* Ca3Al2O6 [I4/mmm]: AFQMC on cohesion (with the RPA's size correction) cohesive energy by AFQMC 5.89 eV per atom, share of the cohesive energy that comes from correlation 31 %
* FeCoNi [Imm2]: r2SCAN calculated band gap 0.0 eV
* CuZn$_2$GaO$_4$ [P-3m1, No. 164]: r2SCAN volume 11 Å³ per atom
* Ra$_2$MnCl$_6$ [Fm-3m, No. 225]: r2SCAN+U density 4.91 g/cm³, energy above competing phases 33 meV/atom
* RbKFe4S6 [Amm2]: r2SCAN volume 24 Å³ per atom
* La$_2$GeI$_2$ [R-3m, No. 166]: r2SCAN+D4 exfoliation energy 9.2 meV/Å², depth of a free layer's highest filled level below the vacuum's 5.07 eV, net moment of a free layer 0 μB per nm², calculated excess of a free layer's least direct gap over its band gap 0.00 eV, calculated excess of a free layer's band gap over the crystal's 0.02 eV
* Pr$_2$FeAlO$_6$ [I4/mmm, No. 139]: r2SCAN energy of formation -3.1 eV per atom
* B2 TiOs: r2SCAN density 13.52 g/cm³, cohesive energy 7.21 eV/atom, states at Fermi level 0.16 per eV per atom
* orthorhombic LiCuVO$_4$: r2SCAN density 4.34 g/cm³, energy above competing phases 5 meV/atom, cohesive energy 5.10 eV/atom
* LaAuZn [Pnma]: r2SCAN density 9.74 g/cm³, energy above competing phases -22 meV/atom, cohesive energy 3.67 eV/atom, states at Fermi level 0.50 per eV per atom
* TiMn$_4$ZnGa$_2$ [I4$_1$/amd, No. 141]: r2SCAN energy of formation -0.2 eV per atom
* InS [Pnnm, No. 58]: r2SCAN density 4.91 g/cm³, energy above competing phases -37 meV/atom, cohesive energy 3.38 eV/atom [experiment: density 5.18 g/cm³]
* Heusler GdPd$_2$Bi: r2SCAN net moment 0.0 μB per atom
* Al2VBO6 [Pnma]: r2SCAN+U largest atomic moment 1.47 μB, magnetisation 0.00 T, lead of parallel spins over the best other order -3 meV per magnetic atom
* orthorhombic TaNi$_3$: r2SCAN shear modulus 90 GPa, Young's modulus 241 GPa
* Sc$_3$SnB [Pm-3m, No. 221]: PBE density 4.36 g/cm³, energy above competing phases 5 meV/atom, cohesive energy 4.97 eV/atom, states at Fermi level 0.29 per eV per atom